[DFT-PBE] ordered Si0.5Sn0.5 (Pmm2, no. 25) (remark: doubtful: it includes the strain energy of another functional's geometry): E_form = 0.17 eV atom⁻¹
[DFT-PBEsol] 24R-silicon carbide (R3m, no. 160): E_form = -0.25 eV atom⁻¹ [lab value: SiC (3C, F-43m): formation enthalpy = -62.7 kJ/mol (298 K)]
[PET-OMat-S (machine-learned potential)] ordered Ba0.5Ca0.5Mg2P2 (P2/m, no. 10): E_form = -0.94 eV atom⁻¹
[DFT-PBE] K3Ru2OBr10 (I4/mmm, no. 139): E_form = -1.01 eV atom⁻¹